Ge3Si3N8 (space group Imm2), B substituting for Si (6-fold site), 1 in 6
functional: GGA-PBE
a: 5.696 Å
lattice constant b: 5.719 Å
c lattice constant: 8.068 Å
mean dopant-site bond length (CN = 6): 1.995 Å
ΔV_atom/V_atom: 0.745 %

TaSiC2 (space group R3m), (11-20) surface, 9.6 Å film
functional: rev-vdW-DF2
calculated band gap: 0.0 eV

ordered GaTe0.75S0.25, freestanding sheet
functional: r²SCAN
alloy formation energy referenced to the corresponding GaS and GaTe sheets: 34.73 meV per atom

trigonal In3PAsSb (space group #156), (11-20)-oriented surface, 6.5 Å film
functional: GGA-PBE
VBM depth below vacuum: 4.8 eV

anti-Th3P4-type La4Sb3, In_Sb, 1 in 12
functional: LDA
average DOS within approximately ±0.4 eV of the Fermi level: 0.842 states/eV per atom

rhombohedral MgCd4Se3Te2 (space group #160)
functional: GGA-PBEsol
remark: without LO-TO splitting
ω_max(Γ): 260 cm⁻¹

rhombohedral ordered AlAs0.8Sb0.2 (space group #160), Ge_Al (site 1 of 5), 1 in 20
functional: GGA-PBEsol
a: 4.095 Å
c lattice constant: 50.10 Å
mean dopant-site bond length (CN = 4): 2.586 Å
ΔV_atom/V_atom: 0.448 %

rhombohedral LaCoO3 (space group #167), V_Co×, 40-atom cell
functional: GGA-PBE
mean outward NN displacement Δr around the defect: 0.094 Å
maximum displacement of a host atom from its unrelaxed position: 0.214 Å

trigonal In2AlSb3 (space group #156), (11-20)-oriented surface, 9.0 Å film
functional: GGA-PBE
VBM depth below vacuum: 4.6 eV

rutile SnO2, V_O×, 24-atom cell
functional: GGA-PBEsol
calculated maximum gap around the Fermi energy: 1.056 eV
calculated electronic gap between occupied and empty levels: 1.056 eV
expt.: undoped SnO2 (P42/mnm): band gap = 3.5 eV (approximate)

monoclinic Co3Ni3Sn4Te2S2 (space group #8)
functional: r²SCAN
average DOS within approximately ±0.4 eV of the Fermi level: 0.633 states/eV per atom

trigonal Ga6N5As (space group #156)
functional: PET-MAD-S 1.6 (machine-learned potential)
enthalpy of formation: -0.5 eV atom⁻¹